Computed values

According to r2SCAN, interstitial hydrogen complexed with a germanium dopant on a silicon site (H$_{\mathrm{i}}$–Ge$_{\mathrm{Si}}$) in alpha-quartz SiO$_2$ (P3$_2$21) (charge state -1) has a Bader atomic charge at a single O site (distance to defect centre: 1.3 Å) of -1.51 e, a Bader atomic charge at a single O site (distance to defect centre: 1.7 Å) of -1.49 e, a Bader atomic charge at a single O site (distance to defect centre: 1.8 Å) of -1.48 e, a Bader atomic charge at a single O site (distance to defect centre: 2.1 Å) of -1.51 e, a Bader atomic charge at a single Si site (distance to defect centre: 2.9 Å) of 3.25 e and a mean Bader charge per atom for 2 Si atoms lying 3.2 Å from the defect center of 3.24 e.